DFT results

Ru2Al3 (No. 139) by r2SCAN → lattice constant a 3.077 Å, lattice constant c 14.27 Å
Ba2InBi (Amm2) by PBE → lattice constant a 4.890 Å, lattice constant b 5.314 Å, lattice constant c 12.97 Å, density 5.899 g/cm³, mean distance to the nearest neighbour 3.429 Å, shortest distance between two atoms 3.175 Å
Zr (zirconium) (No. 63) by PBE → lattice constant a 3.235 Å, lattice constant b 5.596 Å, lattice constant c 5.170 Å, density 6.474 g/cm³, mean distance to the nearest neighbour 3.188 Å, mean distance from Zr to its 12 nearest neighbours 3.211 Å [measured: Zr (hexagonal, P63/mmc): density 6.51 g/cm³ (298 K)]
Nb2AlC MAX phase (P63/mmc), Cd substituting for Al, under -0.75% of biaxial strain in the (0001) plane (on the ordered crystal's own axes), 1 in 8 by PBE → lattice constant a 3.093 Å, lattice constant c 14.13 Å, mean distance from the doped site to its 12 nearest neighbours 3.015 Å, change in volume per atom 0.848 %
Zn3S2Se (No. 146), substitutional Bi impurity at the Zn site (site 2 of 4), 1 out of 12 by PBEsol → lattice constant a 6.773 Å, lattice constant c 19.25 Å, mean distance from the doped site to its 4 nearest neighbours 2.808 Å, change in volume per atom 4.732 %
ordered Ge0.25Si0.75O2 (No. 65), substitutional Ag impurity at the Si site (site 2 of 2), 1 out of 6 by PBE → lattice constant a 6.166 Å, lattice constant b 6.302 Å, lattice constant c 5.577 Å, mean distance from the doped site to its 6 nearest neighbours 2.014 Å, change in volume per atom 6.872 %
AuAg3 (No. 187), substitutional Pt impurity at the Au site, 11.1% Pt-doped by PBEsol → lattice constant a 2.865 Å, lattice constant c 9.368 Å, mean distance from the doped site to its 12 nearest neighbours 2.860 Å, change in volume per atom -0.308 %
Sr2Co2O5 (P4/mmm) by PBE → lattice constant a 5.528 Å, lattice constant c 3.696 Å